Au-Ag-Ga compound AuAgGa₄ in Pmn2₁, +0.8% (010) biaxial strain
functional: GGA-PBEsol
volume per atom: 17.7 A^3/atom

In6AlP2As5 in Cm
functional: GGA-PBEsol
remark: doubtful: the gap is so narrow that the bands may be crossed or inverted
theoretical minimum direct energy gap: 0.136 eV

barium magnesium titanium oxide (BaMgTi₂O₆) in R3m
functional: GGA-PBEsol
volume per atom: 12.3 A^3/atom

ZrSi₂O₆ in C222
functional: rigid-ion Morse (force field)
volume per atom: 17.7 A^3/atom